- Cd₄SSe₂Te [P3m1], ordered, space group P3m1, 10% unlike pairs: PET-MAD-S 1.6 (machine-learned potential) formation energy from the elements -0.71 eV/atom
- TiPt₂NiSi₄ [Pm]: DFT (LDA) (remark: doubtful: it includes the strain energy of another functional's geometry) formation energy from the elements -0.59 eV/atom
- TaWS₃Se [P3m1], biaxially strained by +0.5% in the (0001) plane: DFT-PBE N(E) within ~0.2 eV of EF 0.407 states/eV per atom
- zinc-blende FeO [F-43m], on the lattice of ZnO: DFT-PBEsol N(E) within ~0.2 eV of EF 0.933 states/eV per atom, avg. Fermi velocity vF 1.628 10⁵ m/s, spin polarization P close to the Fermi level -93.99 %, Voigt–Reuss–Hill shear modulus 8.41 GPa, VRH-averaged elastic modulus E 24.79 GPa, c11 178.8 GPa [lab value: FeO (cubic, Fm-3m): shear modulus = 46.8 GPa (single crystal, isotropic average, zero-pressure intercept of linear fit below 4.7 GPa, GHz ultrasonic interferometry)]
- MnGaAlTe₄, two-dimensional crystal: DFT-PBE (remark: doubtful) workfunction 3.95 eV
- VReS₄ [P6̄m2], at 2 GPa: DFT-PBE N(E) within ~0.2 eV of EF 0.894 states/eV per atom
- TiSiO₄ [Cmmm], ε_biax = +3% in the (001) plane, all other strains zero: PET-MAD-S 1.6 (machine-learned potential) strain energy 24.52 meV/atom, avg. in-plane stress (+ = tension) 13.11 GPa
- GaBN2 [P3m1]: AM05 me* 0.40 m_e
- Ti₂CN [R3̄m], ε_biax = +2.25% in the (0001) plane, all other strains zero: GFN1-xTB (tight binding) strain energy 17.70 meV/atom, avg. in-plane stress (+ = tension) 11.86 GPa
- GeSi₉ [I4̄m2]: MACE-MPA-0 (machine-learned potential) Voigt–Reuss–Hill shear modulus 47.93 GPa, VRH-averaged elastic modulus E 120.9 GPa, c11 159.4 GPa, c12 29.00 GPa, c13 63.87 GPa, c33 126.5 GPa
- GaTaC₂ [P6₃mc]: PET-OMAD-S (machine-learned potential) c44 42.80 GPa, Poisson's ratio (Voigt–Reuss–Hill average) 0.339, polycrystalline longitudinal sound velocity 5.353 km/s, transverse acoustic velocity vT in polycrystalline form 2.641 km/s, Debye temperature ΘD from the average sound velocity 372.0 K
- HgZn₅S₄Se₂ [Cm], biaxially strained by +0.5% in the (001) plane: SevenNet-0+D3(BJ) (machine-learned potential) strain energy 0.395 meV/atom, avg. in-plane stress (+ = tension) 0.584 GPa